Computed values

[DFT-PBEsol] BeCu3S4 [P-43m]: density of states N(E) averaged over approximately EF ± 0.2 eV = 0.539 states/eV per atom, Hill-averaged shear modulus GH = 31.16 GPa, isotropic Young's modulus in the Voigt–Reuss–Hill (VRH) scheme = 84.41 GPa, elastic stiffness c11 = 126.2 GPa, elastic stiffness c12 = 81.97 GPa, elastic stiffness c44 = 39.23 GPa
[AM05+SOC] CsMoO6Se [P312, #149]: density of states N(E) averaged over approximately EF ± 0.2 eV = 0.194 states/eV per atom
[TM] CoCuPt4W2 [P4/mmm, #123]: density of states N(E) averaged over approximately EF ± 0.2 eV = 1.053 states/eV per atom, spin polarization near EF = 4.14 %, highest spin magnetic moment among all atomic sites = 1.657 μ_B
[rSCAN] Mo4TaW5 [P4/mmm, #123] (remark: doubtful): density of states N(E) averaged over approximately EF ± 0.2 eV = 0.522 states/eV per atom
[DFT-r2SCAN] AlCo4Ti2Zn [P4/mmm, #123]: density of states N(E) averaged over approximately EF ± 0.2 eV = 0.505 states/eV per atom
[DFT-HSE06] PSSc4SeTe [P2/m, #10]: density of states N(E) averaged over approximately EF ± 0.2 eV = 0.354 states/eV per atom
[r²SCAN+rVV10] Al2Co4CrFe [R-3m, #166]: density of states N(E) averaged over approximately EF ± 0.2 eV = 0.483 states/eV per atom, spin polarization near EF = 52.77 %, highest spin magnetic moment among all atomic sites = 2.923 μ_B
[MS-B86bl] Hf3Co2Ni3 [P-62m]: density of states N(E) averaged over approximately EF ± 0.2 eV = 0.678 states/eV per atom
[AM05] PtYb [Pm-3m, #221], -1.2% (111) biaxial strain (remark: doubtful: the average over energy may be far from the value at the Fermi level itself, and can even change the other way): density of states N(E) averaged over approximately EF ± 0.2 eV = 9.395 states/eV per atom
[DFT-r2SCAN] B4Nb3 [Immm, #71], (010) in-plane biaxial strain of +2.4%, no out-of-plane cell relaxation: density of states N(E) averaged over approximately EF ± 0.2 eV = 0.288 states/eV per atom, strain energy Es = 24.50 meV/atom, mean biaxial stress (tension positive) = 15.02 GPa
[DFT-HSE06] Ag6CaLa2 [P6/mmm, #191], uniaxially strained by -1.6% along [11-20]: density of states N(E) averaged over approximately EF ± 0.2 eV = 0.606 states/eV per atom, strain energy Es = 0.310 meV/atom, longitudinal stress in uniaxial tension (+) or compression (−) = -0.426 GPa
[DFT-PBEsol] hexagonal nickel(II) sulfide: density of states N(E) averaged over approximately EF ± 0.2 eV = 0.626 states/eV per atom
[DFT-PBEsol] CoFeV2 [P4/mmm, #123], lattice fixed to that of Ti2FeCo: density of states N(E) averaged over approximately EF ± 0.2 eV = 1.306 states/eV per atom, mean Fermi speed = 2.025 10⁵ m/s, spin polarization near EF = 61.26 %, highest spin magnetic moment among all atomic sites = 1.240 μ_B, magnetocrystalline anisotropy energy (positive for an easy axis) = -0.008 meV/atom, magnetocrystalline anisotropy constant K (K > 0 for an easy axis) = -0.098 MJ/m³
[DFT-HSE06] AuCaLaZn [F-43m, #216]: density of states N(E) averaged over approximately EF ± 0.2 eV = 0.545 states/eV per atom, mean Fermi speed = 4.852 10⁵ m/s
[AM05] NiSi4Zr4 [C2/m, #12]: density of states N(E) averaged over approximately EF ± 0.2 eV = 0.559 states/eV per atom
[SOGGA] LaLi3Al2 [P6/mmm] (remark: doubtful: the cells may differ in a second way, such as a distortion that only some of them made, so their differences needn't come from the stated change): density of states N(E) averaged over approximately EF ± 0.2 eV = 0.706 states/eV per atom